Computed values

Calculations on triclinic InAlSnO5 (P-1) with r2SCAN+rVV10 yield a volume of 12.2 Å³/atom.
With DFT (r2SCAN), we obtain for monoclinic BeZr2O5 (P2_1/c) a volume of 10.9 Å³/atom.
Calculations on cubic Ba2NiThO6 (Fm-3m) (compare: mixture) with LDA against the same mixture yield an energy in LDA above the mixture of its competing phases of 43 meV per atom.
With DFT (r2SCAN), we obtain for tetragonal AuMoN (P4mm) a density of 12.21 g/cm³, an energy above competing phases of 300 meV/atom, a cohesive energy of 4.68 eV/atom and a states at Fermi level of 0.46 per eV per atom.
With r2SCAN+rVV10, we obtain for monoclinic In2VAsSe6 (P2_1/m) a density of 5.83 g/cm³, an energy above competing phases of 76 meV/atom, a cohesive energy of 3.50 eV/atom and a states at Fermi level of 0.18 per eV per atom.
With G0W0 with the Bethe-Salpeter equation (from r2SCAN), we obtain for tetragonal Li4OCl2 (I4/mmm) an energy of the lowest direct exciton by G0W0 and the Bethe-Salpeter equation of 7.70 eV and a calculated binding energy of the exciton that the optical gap counts of 0.91 eV.
With PBEsol+DMFT at 600 K, we obtain for tetragonal Mn2Nb20O17 (I4/mmm) (double counting: following, bands: pbesol, kelvin: 600) a magnetic ions' share of the states at the poorer edge of the gap by DMFT, taken as 0 if there is no gap or a wide band sets it of 0.00 %.
With DFT (r2SCAN), we obtain for tetragonal ScV2Ge (P4mm) a volume of 16.4 Å³/atom.